{"compound": "Au3Ca2In2Pd", "space_group": "No. 156", "system": "at 4 GPa", "method": "HSE", "theoretical band gap E_g [eV]": 0.0}
{"compound": "Cd2PbSeTe2", "space_group": "No. 156", "system": "at 0.5 GPa", "method": "LC-ωPBE", "theoretical band gap E_g [eV]": 5.0}